Computed values

PtMoTe4 in P-6m2, neutral Pt-on-Te antisite (next to 3 Mo), 24-atom cell | rev-vdW-DF2 | D(E) averaged from about 0.4 eV below to about 0.4 eV above EF: 0.549 states/eV per atom
TiPtSe2Te2 in Pm, #6, S substitutional on Se (next to 1 Pt and 2 Ti), substituted fraction x = 1/8 | optB86b-vdW | D(E) averaged from about 0.4 eV below to about 0.4 eV above EF: 0.340 states/eV per atom
PbNbO3 in Pm-3m, #221, Ga substitutional on Pb, substituted fraction x = 1/8 | DFT (LDA) | D(E) averaged from about 0.4 eV below to about 0.4 eV above EF: 0.355 states/eV per atom
Ta2NbC3 in P-3m1, #164, Ti substitutional on Nb, substituted fraction x = 1/4 | DFT (r2SCAN) | D(E) averaged from about 0.4 eV below to about 0.4 eV above EF: 0.316 states/eV per atom
Hf3Si2 in P4/mbm, #127, neutral missing Si atom, simulation box of 30 atoms | DFT (r2SCAN) | D(E) averaged from about 0.4 eV below to about 0.4 eV above EF: 0.681 states/eV per atom
Li6PtPb2 in P-62m, Sn substituting for Pb, 1 in 6 | DFT (PBE) (remark: doubtful) | D(E) averaged from about 0.4 eV below to about 0.4 eV above EF: 0.258 states/eV per atom
Nb2CAl in R-3m, P substituting for C, 1 in 7 | DFT (LDA) | D(E) averaged from about 0.4 eV below to about 0.4 eV above EF: 0.591 states/eV per atom
monoclinic Nb6C5 | DFT (PBE) | D(E) averaged from about 0.4 eV below to about 0.4 eV above EF: 0.355 states/eV per atom
HfTa5N6 in C2/m | DFT (r2SCAN) | D(E) averaged from about 0.4 eV below to about 0.4 eV above EF: 0.315 states/eV per atom
ordered Zr0.5Ti0.5Te2 in C2/m, #12 | DFT (LDA) | D(E) averaged from about 0.4 eV below to about 0.4 eV above EF: 0.447 states/eV per atom | enthalpy of mixing ΔH_mix from the P-3m1 end members ZrTe2 and TiTe2: 15.39 meV atom⁻¹
Zn3Ti2Ge3 in C2/m, #12, Li substitutional on Zn (next to 6 Ge, 4 Ti and 2 Zn), substituted fraction x = 1/9 | DFT (PBEsol) | D(E) averaged from about 0.4 eV below to about 0.4 eV above EF: 0.448 states/eV per atom
Ge2PbC3 in P3m1, #156, neutral O interstitial, simulation box of 24 atoms | DFT (PBEsol) | D(E) averaged from about 0.4 eV below to about 0.4 eV above EF: 0.111 states/eV per atom
Li3Ag in Fm-3m, #225, neutral Li-on-Ag antisite defect, simulation box of 32 atoms | WC | D(E) averaged from about 0.4 eV below to about 0.4 eV above EF: 0.380 states/eV per atom
Pt2SSe2Te in Pm, #6, P substitutional on Se (site 1 of 2), substituted fraction x = 1/8 | PBE+D3(BJ) | D(E) averaged from about 0.4 eV below to about 0.4 eV above EF: 0.286 states/eV per atom
ScTaPt2Ga2 in Pmc21, neutral Pt vacancy (4-fold site), 24-atom cell | LAK | D(E) averaged from about 0.4 eV below to about 0.4 eV above EF: 0.504 states/eV per atom
Si4Ge3C in P-43m, #215 | DFT (LDA) | D(E) averaged from about 0.4 eV below to about 0.4 eV above EF: 0.089 states/eV per atom
FeSi-type RhGe, neutral Ge-on-Rh antisite defect, simulation box of 32 atoms | rev-vdW-DF2 | D(E) averaged from about 0.4 eV below to about 0.4 eV above EF: 0.389 states/eV per atom
WTiO4 in Pnc2, #30, neutral missing O atom (next to 1 Ti and 2 W), simulation box of 24 atoms | DFT (PBEsol) | D(E) averaged from about 0.4 eV below to about 0.4 eV above EF: 0.508 states/eV per atom
Hf4ZrSe9Te in P3m1, #156, neutral Cu interstitial, simulation box of 45 atoms | PBE+D3(BJ) | D(E) averaged from about 0.4 eV below to about 0.4 eV above EF: 0.167 states/eV per atom
rhombohedral Sb, neutral H interstitial, simulation box of 32 atoms | vdW-DF-C09 | D(E) averaged from about 0.4 eV below to about 0.4 eV above EF: 0.266 states/eV per atom
MnCo2Ge in Fm-3m, V substituting for Mn, 25% V | TPSS | D(E) averaged from about 0.4 eV below to about 0.4 eV above EF: 0.389 states/eV per atom | spin polarization near the Fermi level: 78.07 % | M_tot per cell: 18 Bohr magnetons | highest spin moment of any atom: 3.147 Bohr magnetons
AgAl in P3m1, #156, neutral H interstitial, simulation box of 32 atoms | rev-vdW-DF2 | D(E) averaged from about 0.4 eV below to about 0.4 eV above EF: 0.327 states/eV per atom
Hf4CN3 in Cmmm, #65, Zr substitutional on Hf (next to 2 C and 4 N), 6.25% Zr doping | r2SCAN+rVV10 | D(E) averaged from about 0.4 eV below to about 0.4 eV above EF: 0.254 states/eV per atom
Zr2TaC2N in I4/mmm, #139, Ti substitutional on Zr, substituted fraction x = 1/10 | DFT (r2SCAN) | D(E) averaged from about 0.4 eV below to about 0.4 eV above EF: 0.278 states/eV per atom